Formula	System	Functional	Remark	¹¹⁹Sn isotropic hyperfine parameter [MHz]	Anisotropic part (A∥ − a)/2 of the ¹¹⁹Sn hyperfine interaction [MHz]
rutile SnO2	Sn-site Ag, charge -1, spin 1, about D2h symmetry, nucleus: Sn with 6 O at 2.02 to 2.08 Å, 3.72 Å from the atom with the most spin, mean of 4 alike	PBEsol on HSE06 geometries	the isotropic part lacks core polarization	-103	-3.10